Calculated properties

* (210) FeB-type TiSi surface: r2SCAN meta-GGA surface energy σ 1.59 J m⁻²
* Ba4Nb2O9 [P2/c], (010) surface: r2SCAN meta-GGA surface energy σ 0.55 J m⁻²
* Li6TlSn8Br24 [C2], (130) surface: r2SCAN meta-GGA surface energy σ 0.10 J m⁻²
* (0001) Bi2 Cs3 Cu3 O6 surface [R-3m]: r2SCAN meta-GGA (remark: may be polar) surface energy σ 0.33 J m⁻²
* (001) Ru3 Tb1 Zr2 surface [P4/mmm], alternative termination: r2SCAN meta-GGA surface energy σ 2.08 J m⁻²
* CuMg14AlO16 [Pmmm], (100) surface: r2SCAN meta-GGA (remark: may be polar) surface energy σ 1.03 J m⁻²
* (21-30) Mg1 O4 Zn3 surface [P63mc]: r2SCAN meta-GGA surface energy σ 1.24 J m⁻²
* Nb2S [Fmm2], (001) surface: r2SCAN+D4 surface energy σ 1.91 J m⁻²
* Pb2HfS4 [Pbam], (110) surface: r2SCAN+rVV10 surface energy σ 0.43 J m⁻²
* (10-17) Ba2 Ca3 H12 Rb2 surface [R-3]: r2SCAN meta-GGA (remark: perhaps lowered by a distortion) surface energy σ 0.44 J m⁻²
* (001) N7 Sc5 surface [P4/mmm]: r2SCAN+rVV10 surface energy σ 0.32 J m⁻²
* (210) O4 Th1 Zr1 surface [Fd-3m]: r2SCAN meta-GGA surface energy σ 1.37 J m⁻²
* AgIn5Hf2(BO3)8 [P63/m], (0001) surface: r2SCAN meta-GGA (remark: may be polar) surface energy σ 1.13 J m⁻²
* (110) alpha-MnMoO4 surface [C2/m]: r2SCAN+U surface energy σ 0.26 J m⁻²
* (110) In1 Pd2 Sr2 surface [C2/c]: r2SCAN+rVV10 surface energy σ 0.88 J m⁻²
* (0001) Bi1 Se1 surface [R3m]: r2SCAN+D4 surface energy σ 0.15 J m⁻²
* Fe4Ni5Al10 [P4/m], (120) surface: r2SCAN meta-GGA surface energy σ 1.94 J m⁻²
* (110) bcc Ta surface: r2SCAN meta-GGA surface energy σ 2.57 J m⁻² [lab value: Ta (bcc, Im-3m): mean surface energy 2.9 J/m² (best value, extrapolated to 0 K)]
* Ca5Pt3 [I4/mcm], (112) surface: r2SCAN meta-GGA surface energy σ 0.73 J m⁻²
* (010) Ga3 Hg4 In2 Rb1 S6 Se6 surface [P1]: r2SCAN meta-GGA surface energy σ 0.26 J m⁻²
* (100) Ge3 V1 W4 surface [I4/mcm]: r2SCAN meta-GGA surface energy σ 1.69 J m⁻²
* (01-12) Al1 O3 Ti6 surface [P-3m1]: r2SCAN meta-GGA surface energy σ 1.69 J m⁻²
* (102) chalcopyrite AgAlTe2 surface: r2SCAN meta-GGA surface energy σ 0.37 J m⁻²
* (-111) Bi7 Hf1 O48 Pd1 Sc7 Sr16 surface [P-1]: r2SCAN meta-GGA (remark: may be polar) surface energy σ 1.29 J m⁻²